Calculated properties

With DFT (r2SCAN), we obtain for HfSn₃O₈ (P4̄2m) (at p = 4 GPa) a change in cell volume of -2.195 %.
Calculations on PbCdTe₂ (P3m1) (at p = 1 GPa) with DFT (LDA) yield a change in cell volume of -2.818 %.
Calculations on Sr₂TaSnO₆ (P4/mmm) (at p = 10 GPa) with DFT-PBE yield a change in cell volume of -7.696 %.
Calculations on In2AlGaAs4 (P3m1) (at 3 GPa) with DFT-PBEsol yield a change in cell volume of -4.302 %.